Simulation summary

| Formula | Symmetry | Case | Method | Remark | Result |
|---|---|---|---|---|---|
| As2SeS2 | P21/c, #14 | - | r2SCAN+rVV10 | - | principal component of the electric field gradient at the selenium site -37.2 ×10²¹ V/m²; quadrupole asymmetry parameter for selenium 0.42 |
| Rb2Al2Sb2O7 | P-3m1, #164 | - | r2SCAN | - | energy separation ΔE to the next valence band 0.06 eV |
| langasite-type La3Zn3SbSi2O14 | - | - | r2SCAN | - | electron mass m* in the basal (ab) plane 0.57 mₑ; electron effective mass along c 0.60 mₑ |
| Pd2BiSb | Pbcm | 121Sb Mössbauer spectrum | r2SCAN | - | δ(Sb) relative to InSb -0.48 mm/s; nuclear quadrupole coupling constant of antimony -1.53 mm/s; principal component of the electric field gradient at the antimony site 3.50 ×10²¹ V/m²; quadrupole asymmetry parameter for antimony 0.72 |
| KTiS2 | R-3m, #166 | - | r2SCAN | - | hyperbolic bandwidth 0.44 eV; ⟨ε2^inter⟩ (800–2500 nm) 4.9 |
| CaPd8 | I4/mmm, #139 | - | r2SCAN | - | plasma frequency 4.54 eV; rms Fermi velocity ⟨v_F²⟩^(1/2) 3.15 ×10⁵ m/s; ρ0λ product 9.34 ×10⁻¹⁶ Ω m²; minimum plasma energy ħω_p 4.44 eV; highest plasma frequency ωp in any direction 4.72 eV; resistivity–mean free path product along the best axis 8.75 ×10⁻¹⁶ Ω m² |
| Ag6TeS2 | C2/m, #12 | - | r2SCAN+rVV10 | - | Im ε_inter at ħω = 3 eV 7.2; Im ε_inter at ħω = 5 eV 5.6 |
| TaNbWMo | F-43m, #216 | - | r2SCAN | - | cell volume per atom 16.7 Å³/atom |
| La2Rh4GaAs3 | P-4m2, #115 | - | r2SCAN | - | plasma frequency 3.12 eV; rms Fermi velocity ⟨v_F²⟩^(1/2) 3.33 ×10⁵ m/s; ρ0λ product 18.2 ×10⁻¹⁶ Ω m²; minimum plasma energy ħω_p 1.55 eV; highest plasma frequency ωp in any direction 3.66 eV; resistivity–mean free path product along the best axis 13.3 ×10⁻¹⁶ Ω m² |
| NdNi2In | Pmma, #51 | - | r2SCAN | metallic, and in good metals electrons carry most of the heat | electronic thermal conductivity κe at 300 K estimated using the Wiedemann-Franz law 30 W/(m K); Pugh's ratio B/G 2.40; longitudinal sound velocity 4.10 km s⁻¹; transverse elastic wave velocity vt 2.12 km s⁻¹; average elastic wave velocity vm 2.37 km s⁻¹; ΘD 267 K; κph,min 0.66 W/(m K) |
| Ag2CuMgCl6 | P1, #1 | - | r2SCAN | - | calculated smallest direct band-gap energy Eg,dir 0.64 eV |
| C22H18N4O2S2 | P-1, #2 | - | r2SCAN+rVV10 | - | calculated smallest direct band-gap energy Eg,dir 2.03 eV |
| Ba3Sr2In2 | R-3m | - | r2SCAN | - | In magnetic moment -0.07 μ_B |
| V2Ru5Rh | I4/mmm, #139 | - | r2SCAN | - | reflectivity at 450 nm 73 %; reflectivity at 550 nm 71 %; reflectivity at 633 nm 68 %; reflectivity at 650 nm 68 % |
| Rb3Hg2Cl7 | I4/mmm, #139 | - | r2SCAN + SOC | - | spin-orbit-induced spin splitting in the valence band 0.00 meV; valence-band spin-splitting strength αv 0.00 eV Å; conduction-band spin splitting 0.00 meV; spin-splitting coefficient α for conduction electrons 0.00 eV Å |
| Mg2ZnAl | Amm2, #38 | - | r2SCAN | - | hyperbolic bandwidth 0.00 eV; ⟨ε2^inter⟩ (800–2500 nm) 40 |